Crystal & Space group & System & Method & Remark & Result \\
\hline
hexagonal Ti$_4$CrAlC$_2$(11$\bar{2}$0) surface & P$\bar{6}$m2 & 4.5 Å slab & PBEsol+DMFT & - & largest lasting moment of a d shell in the paramagnet 0.477 μB; largest instantaneous moment of a d shell 2.150 μB; mass enhancement of the quasiparticles 1.234 \\
tetragonal TiAgAuGa & P4/nmm & - & PBEsol+DMFT & - & largest lasting moment of a d shell in the paramagnet 0.581 μB; largest instantaneous moment of a d shell 1.733 μB; mass enhancement of the quasiparticles 1.447 \\
cubic LaFeF$_6$(001) surface & Fm$\bar{3}$m & 4.3 Å slab & PBEsol+DMFT & - & largest lasting moment of a d shell in the paramagnet 4.801 μB; largest instantaneous moment of a d shell 4.820 μB \\
tetragonal VO (vanadium monoxide) & P4/nmm & - & PBEsol+DMFT & - & largest lasting moment of a d shell in the paramagnet 0.542 μB; largest instantaneous moment of a d shell 1.800 μB \\
ordered MgZr$_{0.5}$Ti$_{0.5}$ & - & (110) thin film, thickness of about 8 Å, with substitution of the outermost Mg by Li & PBEsol+DMFT & - & largest lasting moment of a d shell in the paramagnet 0.699 μB; largest instantaneous moment of a d shell 1.821 μB; mass enhancement of the quasiparticles 1.229 \\
tetragonal Zr$_3$Mn$_2$Au & P4/mmm & neutral Mn on the Zr site (13-fold site), 24-site supercell & PBEsol+DMFT & - & largest lasting moment of a d shell in the paramagnet 3.583 μB; largest instantaneous moment of a d shell 3.723 μB \\
CrAl & Fd-3m & - & PBEsol+DMFT & - & largest lasting moment of a d shell in the paramagnet 0.272 μB; largest instantaneous moment of a d shell 2.104 μB \\
rhombohedral PtNiO$_2$(11$\bar{2}$0) surface & R$\bar{3}$m & 4.3 Å slab & PBEsol+DMFT & not the ground state & largest lasting moment of a d shell in the paramagnet 1.767 μB; largest instantaneous moment of a d shell 1.848 μB \\